Na<sub>2</sub>Ag<sub>2</sub>NiCl<sub>6</sub> (C2/m) by r2SCAN+U+rVV10 → mean atoms-in-molecules (AIM) charge on Na 0.87 e, mean atoms-in-molecules (AIM) charge on Ag 0.62 e, mean atoms-in-molecules (AIM) charge on Ni 1.17 e, mean atoms-in-molecules (AIM) charge on Cl -0.69 e
Mg<sub>2</sub>Pt<sub>5</sub>Sb (Pbam) by r2SCAN meta-GGA → mean atoms-in-molecules (AIM) charge on Mg 1.66 e, mean atoms-in-molecules (AIM) charge on Pt -0.80 e, mean atoms-in-molecules (AIM) charge on Sb 0.66 e